* GaInSTe (R3m), freestanding sheet, 3 layers thick: HISS theoretical energy band gap 1.4 eV
* BPt$_2$Yb (P6$_2$22), neutral Yb vacancy defect (VYb), cell size N$_{atoms}$ = 36: r2SCAN+SOC (remark: doubtful: the average over energy may be far from the value at the Fermi level itself, and can even change the other way) near-Fermi-level density of states (DOS, window half-width ≈ 0.4 eV) 2.536 states/eV per atom
* tetragonal AlPt$_3$ (P4/mbm), Ca dopant on a Pt site (CaPt) (site 3 of 3), 1 out of 24: MS-B86bl (remark: doubtful: a label or description may not fit the structure that was computed) near-Fermi-level density of states (DOS, window half-width ≈ 0.4 eV) 0.455 states/eV per atom
* Na$_2$O$_4$Pd$_3$ (Immm): PBEsol+DMFT largest screened d-shell local moment in the paramagnetic phase 0.024 μB, maximum instantaneous local moment of a d shell 0.864 μB
* AlPd$_2$Pt$_{13}$ (Amm2), middle one of the dopant pairs: MACE-MPA-0 (machine-learned potential) pair association energy (negative favors association) 0.244 eV
* Pd$_2$Zn$_3$ (R-3m), In dopant on a Zn site (InZn) (next to 6 Pd and 8 Zn), 1 out of 21: MS1 (remark: doubtful: it includes the strain energy of another functional's geometry) energy of substitution 0.2 eV
* (010) AuLaSSrTe$_2$ surface (Cmcm), 7.2 Å slab: DFT (PBEsol) ionisation energy 3.9 eV
* Pd$_4$Yb$_3$ (R-3): DFT (r2SCAN) c lattice constant 5.722 Å
* CdS$_3$Zn$_2$ (R3m), Hg dopant on a Zn site (HgZn) (site 1 of 2), 1 out of 8: DFT (r2SCAN) energy of substitution 1.6 eV
* cubic copper nitride, Cr dopant on a Cu site (CrCu), 2.08% Cr-doped: hybrid DFT (HSE06) theoretical maximum gap around the Fermi energy 0.629 eV, theoretical HOMO-LUMO gap 0.629 eV, total magnetization of the cell 5 μB [experiment: undoped Cu3N (anti-ReO3, Pm-3m): optical gap = 1.92 eV (UV-vis absorption)]
* MgSeTe$_3$Zn$_3$ (Cm): r2SCANh theoretical maximum gap around the Fermi energy 2.098 eV, theoretical HOMO-LUMO gap 2.098 eV
* CaMn$_4$Si$_4$Zr (P4/mmm): DFT (PBEsol) (remark: doubtful: the average over energy may be far from the value at the Fermi level itself, and can even change the other way) spin polarization near E$_F$ 3.52 %
* (100) HfO$_4$W surface (Cmmm), 10.2 Å slab: DFT (PBEsol) electron work function 4.8 eV
* kesterite-type copper zinc germanium sulfide, Pd dopant on a Cu site (PdCu) (site 1 of 2), 1 out of 8: PBEsol+DMFT largest screened d-shell local moment in the paramagnetic phase 0.023 μB, maximum instantaneous local moment of a d shell 0.456 μB
* Au7Al5 (C2/m), Ag substituting for Au (next to 4 Al and 9 Au), 1 in 21: MS-B86bl near-Fermi-level density of states (DOS, window half-width ≈ 0.4 eV) 0.268 states/eV per atom
* CHf$_2$NZr$_2$ (Cmmm): hybrid DFT (HSE06) (remark: doubtful: it includes the strain energy of another functional's geometry) formation energy per atom -1.0 eV/atom